Simulation summary

According to r2SCAN meta-GGA, a Zn atom (bonded to 5 O; 2.56 Å from the defect) at interstitial H (charge -1; as H on metal; nearest metals Zn at 1.7 Å, Zn at 1.7 Å, Zn at 2.6 Å, Zn at 2.7 Å and Zn at 3.0 Å) in non-crystalline In–Ga–Zn oxide with [In]:[Ga]:[Zn] = 2:1:3 (remark: such values missed their lab check; a learned potential made the glass; usually not the lowest form at this charge; includes a lasting rearrangement of the glass) has a zinc-67 quadrupolar coupling C_Q of 13.0 MHz and an electric field gradient asymmetry parameter of 0.54.

At the r2SCAN meta-GGA level, a Zn atom (bonded to 4 O; 3.44 Å from the defect) at an O vacancy with one H 2.5 Å away (charge -1; as H on metal; the missing O was bonded to 2 In and 2 Zn; the metals nearest to the vacant site are In at 1.6 Å, In at 1.9 Å, In at 2.5 Å, Zn at 2.5 Å and Zn at 2.8 Å) in non-crystalline In–Ga–Zn oxide with [In]:[Ga]:[Zn] = 5:1:6 (remark: such values missed their lab check; a learned potential made the glass; it may ionize in a larger cell; metals trap two of the electrons, and in HSE06 such forms are almost never as stable as charge +1; includes a lasting rearrangement of the glass; the sign means little, as η is near 1) shows a zinc-67 quadrupolar coupling C_Q of 14.5 MHz and an electric field gradient asymmetry parameter of 0.95.

At the HSE06 on r2SCAN geometries level, a Zn atom (bonded to 4 O; 2.50 Å from the defect) at interstitial H (charge -1; as a hydroxyl; nearest metals Ga at 2.4 Å, Zn at 2.5 Å, Zn at 2.5 Å, Zn at 2.7 Å and Zn at 2.7 Å) in gallium zinc oxide (amorphous, 1 Ga per 2 Zn) (remark: such values missed their lab check; a learned potential made the glass; metals trap two of the electrons, and in HSE06 such forms are almost never as stable as charge +1; includes a lasting rearrangement of the glass) shows a zinc-67 quadrupolar coupling C_Q of 15.4 MHz.

According to r2SCAN meta-GGA, a Zn atom (bonded to 5 O; 2.60 Å from the defect) at interstitial H (charge +1; as a hydroxyl; nearest metals Zn at 2.4 Å, Zn at 2.5 Å, Zn at 2.6 Å, Zn at 2.8 Å and Zn at 2.8 Å) in gallium zinc oxide (amorphous, 1 Ga per 5 Zn) (remark: such values missed their lab check; a learned potential made the glass) has a zinc-67 quadrupolar coupling C_Q of 15.6 MHz and an electric field gradient asymmetry parameter of 0.42.

According to r2SCAN meta-GGA, a Zn atom (bonded to 4 O; 2.72 Å from the defect) at interstitial H (charge +1; as a hydroxyl; nearest metals Zn at 2.3 Å, Zn at 2.3 Å, Zn at 2.6 Å, Zn at 2.6 Å and Zn at 2.7 Å) in indium zinc oxide (amorphous, 1 In per 5 Zn) (remark: such values missed their lab check; a learned potential made the glass) has a zinc-67 quadrupolar coupling C_Q of 19.0 MHz and an electric field gradient asymmetry parameter of 0.03.

At the HSE06 on r2SCAN geometries level, a Zn atom (bonded to 5 O; 3.33 Å from the defect) at interstitial H (charge +1; as a hydroxyl; nearest metals Ga at 2.2 Å, Ga at 2.4 Å, Zn at 2.5 Å, In at 3.0 Å and In at 3.0 Å) in non-crystalline In–Ga–Zn oxide with [In]:[Ga]:[Zn] = 3:2:1 (remark: such values missed their lab check; a learned potential made the glass) shows a zinc-67 quadrupolar coupling C_Q of -31.9 MHz.

According to HSE06 on r2SCAN geometries, a Zn atom (bonded to 4 O; 3.82 Å from the defect) at interstitial H (charge -1; as a hydroxyl; nearest metals Zn at 2.5 Å, Zn at 2.6 Å, In at 2.7 Å, In at 2.8 Å and In at 2.9 Å) in indium zinc oxide (amorphous, 2 In per 1 Zn) (remark: such values missed their lab check; a learned potential made the glass; metals trap two of the electrons, and in HSE06 such forms are almost never as stable as charge +1; includes a lasting rearrangement of the glass) has a zinc-67 quadrupolar coupling C_Q of -24.4 MHz.

According to LAK on r2SCAN geometries, a Zn atom (bonded to 4 O at 1.90 to 2.29 Å) in amorphous In-Ga-Zn oxide (In:Ga:Zn = 3:1:1) (defect-free, quenched sample 7) (remark: such values missed their lab check; a learned potential made the glass) has a zinc-67 quadrupolar coupling C_Q of 38.6 MHz.